We ran DFT-HSE06 on orthorhombic CsGaP(100) (Immm) (film 5.8 angstroms in thickness) (remark: doubtful: the run may have ended in a false, metastable or unconverged electronic or spin state) and found that its electron work function is 3.07 eV. When tetragonal SrFeRhAs2(100) (I-4m2) (film 7.9 angstroms in thickness) is calculated with v2-sregTM, the electron work function is 3.80 eV. When tetragonal MoPt2Cu(110) (P4/mmm) (film 7.8 angstroms in thickness) is calculated with r2SCAN+SOC, the electron work function is 4.90 eV. We ran DFT-PBEsol on monoclinic Pb2RuBiO6(001) (P2_1/c) (film 12.5 angstroms in thickness) (remark: not the ground state) and found that its electron work function is 4.19 eV.